First-principles data

| formula | space group | system | method | result |
|---|---|---|---|---|
| CdHg5Se2Te4 | No. 8 | - | sX-LDA | calculated Eg 0.00 eV |
| GaAl4N2P3 | No. 119 | +1.6% biaxial strain in the (001) plane | SG4 | calculated Eg 0.00 eV |
| K3TeO3F3 | No. 146 | - | HSE06 | calculated minimum vertical band gap 4.741 eV |
| V6GaSb | No. 200 | - | r2SCAN | crystallographic density Dx 7.278 g cm⁻³; mean nearest-neighbour distance 2.445 Å; a-axis length 4.841 Å; ⟨dNN⟩ (Ga site, 12-fold coordination) 2.692 Å |